Simulation summary

crystal	symmetry	system	theory	result
carbon diselenide	P42/mnm	-	rVV10	calculated lowest direct bandgap 1.976 eV
Mg2C3	Pnnm	-2% biaxial strain in the (001) plane	rSCAN	V/N 12 Å^3/atom
Zn7CdSe8	P3m1	-	MACE-MPA-0 (machine-learned potential)	formation energy -0.7 eV/atom
KBrI6	R-3m	-	DFT (PBEsol)	V/N 46 Å^3/atom